Simulation summary

r2SCAN meta-GGA run on Ca6Sr2P in Fm-3m finished: ε″ (interband, 3 eV) = 3.0, ε″ (interband, 5 eV) = 2.6
r2SCAN meta-GGA run on Al9Ni2Sr in I41/amd finished: ε″ (interband, 0.5 eV) = 140, ε″ (interband, 0.75 eV) = 78, ε″ (interband, 1 eV) = 56, ε″ (interband, 1.25 eV) = 50, ε″ (interband, 1.5 eV) = 40, ε″ (interband, 2 eV) = 27
r2SCAN meta-GGA run on Al2AgLaSi in Imm2 finished: ε″ (interband, 3 eV) = 18, ε″ (interband, 5 eV) = 8.0
r2SCAN meta-GGA run on ZrNbGeC in P-3m1 finished: ε″ (interband, 3 eV) = 15, ε″ (interband, 5 eV) = 10
r2SCAN meta-GGA run on Mo3RhB3 in Cmcm finished: ε″ (interband, 0.5 eV) = 87, ε″ (interband, 0.75 eV) = 64, ε″ (interband, 1 eV) = 54, ε″ (interband, 1.25 eV) = 45, ε″ (interband, 1.5 eV) = 41, ε″ (interband, 2 eV) = 30
r2SCAN meta-GGA run on Cu3Ni in P-6m2 finished: ε″ (interband, 3 eV) = 9.1, ε″ (interband, 5 eV) = 5.4
r2SCAN meta-GGA run on Al3Cu2La2 in C2/m finished: ε″ (interband, 0.5 eV) = 76, ε″ (interband, 0.75 eV) = 44, ε″ (interband, 1 eV) = 34, ε″ (interband, 1.25 eV) = 30, ε″ (interband, 1.5 eV) = 25, ε″ (interband, 2 eV) = 24
r2SCAN meta-GGA run on Ag4SF3 in P2/c finished: ε″ (interband, 3 eV) = 2.6, ε″ (interband, 5 eV) = 3.3
r2SCAN meta-GGA run on PtAm in Cmcm finished: ε″ (interband, 3 eV) = 16, ε″ (interband, 5 eV) = 7.9
r2SCAN meta-GGA run on AlZn5Au4 in C2/m finished: ε″ (interband, 0.5 eV) = 104, ε″ (interband, 0.75 eV) = 69, ε″ (interband, 1 eV) = 44, ε″ (interband, 1.25 eV) = 33, ε″ (interband, 1.5 eV) = 25, ε″ (interband, 2 eV) = 17
r2SCAN meta-GGA run on YRhGa4Al in P4/mmm finished: ε″ (interband, 3 eV) = 18, ε″ (interband, 5 eV) = 9.9
r2SCAN meta-GGA run on Zn11CuSr in C2/m finished: ε″ (interband, 0.5 eV) = 116, ε″ (interband, 0.75 eV) = 72, ε″ (interband, 1 eV) = 46, ε″ (interband, 1.25 eV) = 33, ε″ (interband, 1.5 eV) = 33, ε″ (interband, 2 eV) = 26
r2SCAN meta-GGA run on BaGe5 in Imma finished: ε″ (interband, 0.5 eV) = 21, ε″ (interband, 0.75 eV) = 22, ε″ (interband, 1 eV) = 16, ε″ (interband, 1.25 eV) = 14, ε″ (interband, 1.5 eV) = 22, ε″ (interband, 2 eV) = 24
r2SCAN meta-GGA run on InRh5Sc2Si2 in P4/mbm finished: ε″ (interband, 3 eV) = 13, ε″ (interband, 5 eV) = 7.6
r2SCAN meta-GGA run on Al5CuIr4 in P4/mmm finished: ε″ (interband, 3 eV) = 11, ε″ (interband, 5 eV) = 8.0
r2SCAN meta-GGA run on Sn2Al4La3 in P-62m finished: ε″ (interband, 0.5 eV) = 52, ε″ (interband, 0.75 eV) = 36, ε″ (interband, 1 eV) = 38, ε″ (interband, 1.25 eV) = 44, ε″ (interband, 1.5 eV) = 35, ε″ (interband, 2 eV) = 30
r2SCAN meta-GGA run on ordered Hf0.25Ti0.75N in Pm-3m finished: ε″ (interband, 0.5 eV) = 24, ε″ (interband, 0.75 eV) = 5.8, ε″ (interband, 1 eV) = 3.6, ε″ (interband, 1.25 eV) = 3.0, ε″ (interband, 1.5 eV) = 1.5, ε″ (interband, 2 eV) = 1.3
r2SCAN meta-GGA run on NiCoScSi2 in I-4m2 finished: ε″ (interband, 3 eV) = 13, ε″ (interband, 5 eV) = 7.9
r2SCAN meta-GGA run on SnZn3Ba2Ge4 in P-4m2 finished: ε″ (interband, 3 eV) = 17, ε″ (interband, 5 eV) = 6.3
r2SCAN meta-GGA run on Ru2ThSi2 in I4/mmm finished: ε″ (interband, 0.5 eV) = 24, ε″ (interband, 0.75 eV) = 19, ε″ (interband, 1 eV) = 14, ε″ (interband, 1.25 eV) = 12, ε″ (interband, 1.5 eV) = 12, ε″ (interband, 2 eV) = 16
r2SCAN meta-GGA run on Zn4Mg2Y in Immm finished: ε″ (interband, 3 eV) = 11, ε″ (interband, 5 eV) = 4.3
r2SCAN meta-GGA run on Ba4Pt2Au in I-42d finished: ε″ (interband, 0.5 eV) = 31, ε″ (interband, 0.75 eV) = 30, ε″ (interband, 1 eV) = 23, ε″ (interband, 1.25 eV) = 22, ε″ (interband, 1.5 eV) = 17, ε″ (interband, 2 eV) = 5.7
r2SCAN meta-GGA run on Al3Pd2Ac in P6/mmm finished: ε″ (interband, 3 eV) = 9.8, ε″ (interband, 5 eV) = 7.5
r2SCAN meta-GGA run on AuAgLa2Ge2 in P3m1 finished: ε″ (interband, 3 eV) = 12, ε″ (interband, 5 eV) = 8.5